crystal, symmetry, case, functional, remark, result
molybdenum mononitride, "Pnma, No. 62", palladium interstitial (Pd_{i}), r²SCAN, "not checked against measurements; the perfect host can distort, which makes this less sure; it pushes an atom of N off its site", solution energy of Pd relative to bulk Pd 8.09 eV
alpha-quartz silicon(IV) oxide, -, "phosphorus-hydrogen pair (P_{Si}–H_{i}), total magnetization (μB): 1 for q = +1, 0 for q = 0, metastable minimum for q = +1", DD-r2SCAN, one charge is never the lowest (negative U); such values missed their lab check, "vertical transition energy for radiative electron capture, initial charge state +1 2.25 eV; optical ionization energy (vertical) for electron detrapping from charge 0 9.37 eV; vertical emission energy for radiative capture of a hole by the defect in charge state 0 1.21 eV; vertical optical ionization energy, hole to the valence band, initial charge state +1 8.33 eV"
HfO2, Pca21, "Y on Hf's site, charge 0, spin 1/2, about C1 symmetry, nucleus: O with 3 Hf at 2.13 to 2.25 Å and 1 O at 2.34 Å, with the most spin", DD-PBE0 on HSE06 geometries, "a lower, rearranged state exists; the defect's images may have set the spin's place; the electron may be partly the host's own", "Fermi contact hyperfine coupling a_iso of ¹⁷O -49.3 MHz; axial component of the ¹⁷O hyperfine tensor, (A∥ − A_iso)/2 -89.3 MHz; ¹⁷O nuclear quadrupole coupling e²Qq/h -8.80 MHz; Voronoi atomic spin population ρ 0.563 electrons"
amorphous Ga-Zn-O with Ga:Zn = 2:1, -, "O atom (bonded to 2 Ga and 1 Zn; 3.57 Å from the defect) at interstitial H (charge -1; as a hydroxyl; nearest metals Ga at 2.4 Å, Zn at 2.7 Å, Ga at 2.8 Å, Ga at 3.0 Å and Ga at 3.0 Å)", r²SCAN, such values missed their lab check; a learned potential made the glass; metals trap two of the electrons, ¹⁷O quadrupolar coupling constant C_Q 4.55 MHz; electric-field-gradient (EFG) asymmetry η 0.42
initially bare m-ZrO2(-111) after substitution of 6.8 O/nm² by 2 Br per O removed, -, 1.33 nm² surface cell, rev-vdW-DF2//r2SCAN+rVV10, "a rebuilt layer, which a real surface needn't reach", "change in the vacuum level from the unmodified surface, with potentials aligned deep in the slab 1.49 eV"
a-InGaZnO4 model prepared by cooling at 3 K/ps, -, "O atom (bonded to 2 In and 2 Zn; to 1 In and 3 Zn without the defect; 2.34 Å from the defect) at an O vacancy (charge +2; the missing O was bonded to 2 In and 2 Zn; nearest metals Zn at 2.1 Å, In at 2.2 Å, In at 2.3 Å, Zn at 2.5 Å and Ga at 2.7 Å)", HSE06 on r2SCAN geometries, such values missed their lab check; a learned potential made the glass; includes a lasting rearrangement of the glass, ¹⁷O quadrupolar coupling constant C_Q 2.06 MHz
amorphous oxide with a metal composition of In:Ga:Zn = 3:2:1, -, "H atom (of a hydroxyl; nearest O at 0.998 and 1.69 Å; its O has Ga at 1.92 Å (which has 4 O), In at 2.17 Å (6 O), In at 2.46 Å (6 O)) at interstitial H (charge +1; as a hydroxyl; nearest metals Ga at 2.5 Å, In at 2.6 Å, Ga at 2.6 Å, In at 2.7 Å and In at 2.8 Å)", LAK on r2SCAN geometries, "such values missed their lab check, which had only other elements; a learned potential made the glass", ²H QCC (C_Q) 0.192 MHz; electric-field-gradient (EFG) asymmetry η 0.04
clean β-Ga2O3(010) slab, -, "surface Ga atom (bonded to 5 O; 1.7 Å below the adsorbate-free surface's top heavy atom) beside reacted SiCl4 (split into Cl2Si (on O) and 2 × Cl (on Ga)), θ = 0.73 nm⁻²", r2SCAN+rVV10, "the surface is metastable, as it has a lower form; other products may be lower", smallest bond length d(Ga–O) 1.84 angstrom; longest Ga–O bond 2.09 angstrom
amorphous oxide with a metal composition of In:Ga:Zn = 4:2:3, -, "Ga atom (bonded to 4 O; 3.69 Å from the defect) at an O vacancy with one H 2.2 Å away (charge -1; as H on metal; the missing O was bonded to 2 In and 2 Ga; the metals nearest to the vacant site are In at 1.5 Å, Zn at 1.7 Å, In at 2.3 Å, Ga at 2.8 Å and Ga at 3.7 Å)", HSE06 on r2SCAN geometries, "such values missed their lab check; a learned potential made the glass; metals trap two of the electrons, and in HSE06 such forms are almost never as stable as charge +1; the sign means little, as η is near 1", NQCC C_Q for Ga-71 -18.6 MHz
"thermal ALD of MoSi2 on the Si-terminated MoSi2(10-11) surface of the hexagonal phase, with Mo(C6H6)2, SiH4 and H2 as first, second and third reactants", -, "doses: 10 Pa for 2 s then 100 Pa for 10 s then 100 Pa for 10 s, with 5 s purges", a mean-field microkinetic model on rev-vdW-DF2 (worse than guessing on published processes), "this model missed its lab check; the model has no sink for the precursor's carbon, so any that stays limits growth; no growth of MoSi2, with solid SiC favoured; that may be false, as this functional puts deposition too far uphill", net Mo growth per cycle at 400 °C 0.069 atoms/nm²; net Si growth per cycle at 400 °C 0.14 atoms/nm²
an antiparallel bilayer of MgBr2 on GaSe in AbbA CbA stacking, -, "sites lettered from the bottom, anions in capitals, strained to a common lattice", optB86b-vdW, not checked against measurements, valence band maximum with respect to the top-surface vacuum level -5.782 eV; conduction-band minimum (CBM) measured from the upper-surface vacuum level -3.950 eV
amorphous In-Ga-Zn oxide (In:Ga:Zn = 4:1:1), -, "O atom (bonded to 3 In and 1 Ga at 1.88 to 2.63 Å), defect-free, quenched sample 5", LAK on r2SCAN geometries, such values missed their lab check; a learned potential made the glass, ¹⁷O quadrupolar coupling constant C_Q 4.11 MHz
protolytic cleavage of a ligand from IrCl3 by CH3CH(CH3)OH yielding Ir(CH3CH(CH3)O)Cl2 and HCl in the gas phase, -, -, ωB97X-D3(BJ), -, r_Ir–O (new bond in product 1) 1.80 angstrom; Mayer bond order (MBO) of the newly formed Ir–O bond in the first product 1.17; Hirshfeld charge of Ir in the first product 0.28 e; H–Cl internuclear separation for the new bond in the second-listed product 1.28 angstrom; second-product Mayer bond order for the newly created H–Cl bond 0.99
pristine Ru(0001) slab, -, "band of the skeletal bend at C bonded to Ni, O and Ru (mixed with the skeletal bend at Ni bonded to three C and three Ru; the lower in wavenumber of 2 such; one mode per cell) at the reacting site after the step Ni(CO)4 → Ni(CO)3* + CO*, cell area 1.0 nm²", rev-vdW-DF2, such values missed their lab check in r2SCAN+rVV10; the product may have lower forms, band position (harmonic approximation) 299 cm-1
extra Mg atom in borophosphosilicate glass at a 3:2:14 ratio of B to P to Si, -, E_F at midgap, r²SCAN, not checked against measurements; the glass is a bond-switching model; no lower charge was tried, charge state with the lowest formation energy 0.00 e
Ge(111) slab with every first-layer Ge singly terminated by H, -, "Hf atom (in C6H18HfN3; bonded to 3 N, and to Ge of the surface) of the adsorbed product of the step Ge-H* + Hf(NMe2)4 → Ge-Hf(NMe2)3* + HNMe2, θ = 0.80 nm⁻²", HSE06 ΔSCF on r2SCAN+rVV10 geometries, "its lab check passed, but had no case like this; its calibration, in a metal, may not carry over; the product may have lower forms; less sure, as electrons probably drifted into a level that the hole pulls down; less sure for a transition metal in a compound", "Hf 4f7/2 core ionization energy (relative to the vacuum level of the surface with no adsorbate, calibrated using one experimental peak) 20.14 eV"